Calculated properties

Calculations on monoclinic Ge4Lu3Sc in Cm, monoclinic with SOGGA yield an E_f of -0.90 eV/atom.

Calculations on a neutral Li interstitial defect in trigonal Ba3Hf2MnO9 in P-3m1, trigonal (30-atom cell) with r2SCAN yield a total spin magnetic moment of the cell of 7 μB and a max. atomic spin moment m_s of 3.407 μB.

With r2SCAN, we obtain for a neutral Ru vacancy (next to 8 Si) in tetragonal GeRu8Si7 in P4/mmm, tetragonal (32-atom cell) a density of states within about 0.4 eV of the Fermi energy of 0.238 states/eV per atom.

With r2SCAN, we obtain for orthorhombic RhSiTi(100) surface in Pnma, orthorhombic (6.2 Å film) an E_vac − E_F of 3.06 eV.

With PBEsol, we obtain for hexagonal CaCuSb(11-20) surface in P63/mmc, hexagonal (6.6 Å film) a calculated bandgap of 0.36 eV.

Calculations on orthorhombic AsGaIn4P4(100) surface in Imm2, orthorhombic (4.1 Å film) with LDA yield a calculated E_g^dir of 1.152 eV.

Calculations on a Sb-for-Se substitution (site 1 of 4) in hexagonal GaIn3Se4 in P-6m2, hexagonal (1 in 24) with r2SCAN+D3(BJ) yield a substitutional energy of 1.65 eV.

Calculations on tetragonal As4Ga5Sb(100) surface in I-4, tetragonal (18.2 Å film) with PBEsol yield an E_vac − E_CBM of 3.85 eV.

With LAK, we obtain for KNaGe2As2 in P3m1 (remark: doubtful: it includes the strain energy of another functional's geometry) an E_f of -0.33 eV/atom.

With HSE06, we obtain for In2GaP3 in R3 a calculated widest gap in the density of states around E_F of 1.527 eV and a calculated gap between the highest occupied and lowest unoccupied levels of 1.527 eV.

Calculations on a Sb-for-Se substitution (site 1 of 5) in monoclinic Cd4Mg2SSe5 in Pm, monoclinic (1 in 10) with r2SCAN+D3(BJ) yield a total spin magnetic moment of the cell of 1 μB and a max. atomic spin moment m_s of 0.339 μB.

With PBEsol, we obtain for monoclinic As2Bi2S7Sn in Cm, monoclinic (remark: doubtful: the cell and its end members may not have kept one structure) a ΔE_mix vs. Cm SnBi4S7 and Cm SnAs4S7 of -7.787 meV/atom.